First-principles data

crystal; symmetry; system; method; remark; result
theta-Al2O3; C2/m; Hf on Al's site next to a vacancy of Al, charge 0, spin 1, on the Al site with 4 O at a mean 1.77 Å and the Al site with 4 O at a mean 1.77 Å, about Cs symmetry, nucleus: Al with 4 O at 1.75 to 1.79 Å, 3.17 Å from the atom with the most spin, mean of 2 alike; hybrid DFT (HSE06); the ground state is unsure; "e²qQ/h of ²⁷Al 4.74 MHz; asymmetry parameter of the electric-field-gradient (EFG) tensor 0.65; Voronoi spin population of the atom -0.001 electrons; p-orbital spin population in the atom's PAW sphere -0.001 electrons"
a-InGaZnO (In:Ga:Zn = 2:1:3); -; "O atom (bonded to 4 In; 2.80 Å from the defect) at an O vacancy holding two H (charge +2; as one H on metal and a hydroxyl; the missing O was bonded to 2 In and 2 Zn; nearest metals In at 2.1 Å, In at 2.2 Å, Zn at 2.6 Å, Zn at 3.1 Å and Zn at 3.2 Å)"; DFT (r2SCAN); "such values missed their lab check; a learned potential made the glass"; "¹⁷O QCC (C_Q) 2.37 MHz; EFG tensor asymmetry 0.32"
amorphous In-Ga mixed oxide with a molar In-to-Ga ratio of 3:1; -; "Ga atom (bonded to 5 O; 2.56 Å from the defect) at interstitial H (charge -1; as H on metal; nearest metals Ga at 1.7 Å, In at 2.0 Å, Ga at 2.6 Å, In at 3.6 Å and Ga at 3.7 Å)"; DFT (r2SCAN); "not checked against measurements; a learned potential made the glass; usually not the lowest form at this charge; without the cell's charged background, about 0.2 eV higher per unit of positive charge; with the core hole its sign may differ"; "initial-state contribution to the Ga 1s binding energy shift from the average over Ga atoms in the defect-free film 0.23 eV; defect-induced initial-state shift in the Ga 1s binding energy of the same atom 0.03 eV"
gaseous ZnEt(iBu); -; name: ethyl(isobutyl)zinc; binary-encounter-Bethe (BEB) theory on G0W0 levels//ωB97X-D3(BJ); not checked against measurements; "total electron ionization cross section at 10 eV 0.227 Å²; total electron ionization cross section at 12 eV 0.800 Å²; total electron ionization cross section at 15 eV 3.03 Å²; total electron ionization cross section at 20 eV 7.67 Å²; total electron ionization cross section at 30 eV 14.4 Å²; total electron ionization cross section at 50 eV 19.8 Å²"